tetragonal Mg2SnTi (P4/mmm, no. 123)
functional: r²SCAN
density of electronic states g(E) within roughly 0.4 eV on either side of the Fermi level: 0.591 states/eV per atom

AgRh3Ni4Pt (Cm)
functional: PBEsol
density of electronic states g(E) within roughly 0.4 eV on either side of the Fermi level: 1.530 states/eV per atom
spin polarization near the Fermi level: -22.83 %
largest on-site spin moment: 0.721 μ_B
mixing energy relative to AgRh3Pt5 and AgRh3Ni5 in the Fmm2 structure: -9.845 meV/atom